(10$\bar{1}$0)-oriented Yb$_{3}$Ge$_{5}$ surface in P$\bar{6}$2m
functional: RPBE
RPBE adsorption energy of N: -0.10 eV

(20$\bar{1}$)-oriented Sc$_{3}$FeGe$_{3}$ surface in C2/m
functional: RPBE
RPBE adsorption energy of N: -0.28 eV